At the r2SCAN molecular dynamics level, the recoil ejection of C from the surface of clean TaC(100) surface (outermost surface C, 5-fold coordinated to Ta, one run after a 9.255 eV kick straight out along the normal, lateral cell area 0.79 nm², 0 K) shows a kinetic energy of the C along the normal (at 4.48 fs) of 8.46 eV, a kinetic energy of the C along the normal (at 9.33 fs) of 6.59 eV, a kinetic energy of the C along the normal (at 13.99 fs) of 4.74 eV, a kinetic energy of the C along the normal (at 20.88 fs) of 2.89 eV, a kinetic energy of the C along the normal (at 29.58 fs) of 1.88 eV and a kinetic energy of the C along the normal (at 38.38 fs) of 1.32 eV. According to r2SCAN molecular dynamics, the recoil ejection of C from the surface of bare WC(0001), ending in W (kick along the outward normal to the C atom, which has 6 C-W bonds to the surface and lies 1.35 Å below the highest atom, 0.88 nm² cell at 0 K, one trajectory after a recoil of 12.58 eV) has a kinetic energy of the C along the normal (at 33.83 fs) of 3.67 eV, a kinetic energy of the C along the normal (at 40.21 fs) of 2.42 eV, a kinetic energy of the C along the normal (at 49.88 fs) of 1.43 eV, a kinetic energy of the C along the normal (at 62.4 fs) of 0.88 eV and a kinetic energy of the C along the normal (at 74.99 fs) of 0.66 eV.